Simulation summary

We ran RPBE on r2SCAN geometries on solute K atoms in molybdenum mononitride (Pnma, orthorhombic) (rich limits set by the pure elements or spontaneous vacancies, ignoring other compounds) (remark: the same calculation in r2SCAN missed its lab check; the perfect host can distort, which makes this less sure; this route is in doubt) and found that its equilibrium activation energy Q for diffusion via Mo vacancies in the Mo-rich limit, measured from its lowest-energy site is 2.56 eV and its equilibrium E_a for Mo-vacancy-assisted diffusion from the ground-state site, N-rich is 2.12 eV.

When dissolved Bi in Mo2C (Pbcn) (rich limits set by the pure elements or spontaneous vacancies, ignoring other compounds) is calculated with PBEsol on r2SCAN geometries (remark: the same calculation in r2SCAN missed its lab check; this route is in doubt), the equilibrium activation energy Q for diffusion via Mo vacancies in the Mo-rich limit, measured from its lowest-energy site is 5.05 eV and the equilibrium E_a for Mo-vacancy-assisted diffusion from the ground-state site, C-rich is 4.74 eV.

We ran RPBE on r2SCAN geometries on solute Re atoms in AlMo3 (Pm-3n, cubic) (rich limits set by the pure elements or spontaneous vacancies, ignoring other compounds) (remark: the same calculation in r2SCAN missed its lab check; this route is in doubt) and found that its equilibrium activation energy Q for diffusion via Mo vacancies in the Mo-rich limit, measured from its lowest-energy site is 6.19 eV and its equilibrium E_a for Mo-vacancy-assisted diffusion from the ground-state site, Al-rich is 5.89 eV.